Computed values

According to a mean-field microkinetic model on rev-vdW-DF2 (worse than guessing on published processes), the thermal Ni(Me-amd)2/CH<sub>3</sub>CH<sub>2</sub>I/H<sub>2</sub> ALD process for Ni on Ni(111) (doses: 10 Pa for 2 s then 100 Pa for 10 s then 100 Pa for 10 s, with 5 s purges, Me-amd: N,N'-dimethylacetamidinate) (remark: this model missed its lab check; the model has no sink for the precursor's carbon, so any that stays limits growth; no growth of Ni, with solid C favoured; that may be false, as this functional puts deposition too far uphill) has a net Ni GPC at 100 °C of 0.00 atoms/nm² and a net Ni GPC at 200 °C of 0.00 atoms/nm².
At the level of a mean-field microkinetic model on optB88-vdW//rev-vdW-DF2 (worse than guessing on published processes), thermal ALD of NiSi2 on Si-terminated NiSi2(111) from Ni(EtCp)2, then Si2Cl6, then H2 (doses: 10 Pa for 2 s then 100 Pa for 10 s then 100 Pa for 10 s, with 5 s purges) (remark: this model missed its lab check; growth from the precursor alone may be false; the model has no sink for the precursor's carbon, so any that stays limits growth; saturation is unsure, as dense layers rebuild the surface; no growth of NiSi2; that may be false, as this functional puts deposition too far uphill; deposition starts late, within 200 more cycles) shows a net Ni GPC at 100 °C of 0.0084 atoms/nm² and a net Si GPC at 100 °C of 0.00 atoms/nm².
At the level of a mean-field microkinetic model on rev-vdW-DF2 (worse than guessing on published processes), Ni(CO)<sub>4</sub>/SiH<sub>2</sub>Cl<sub>2</sub> thermal ALD of NiSi on Ni/Si-terminated NiSi(010), cell axes ordered b < a < c (doses: 10 Pa for 2 s then 100 Pa for 10 s, with 5 s purges) (remark: this model missed its lab check; growth from the precursor alone may be false; the model has no sink for the precursor's carbon, so any that stays limits growth; saturation is unsure, as dense layers rebuild the surface; unlimited, CVD-like growth from an endless supply of gas, off the film's composition, with solid C favoured) shows a net Ni GPC at 100 °C of 11 atoms/nm², a net Si GPC at 100 °C of 1.3 atoms/nm², a net Ni GPC at 200 °C of 150 atoms/nm², a net Si GPC at 200 °C of 1.0 atoms/nm², a net Ni GPC at 300 °C of 1800 atoms/nm² and a net Si GPC at 300 °C of 4.6 atoms/nm².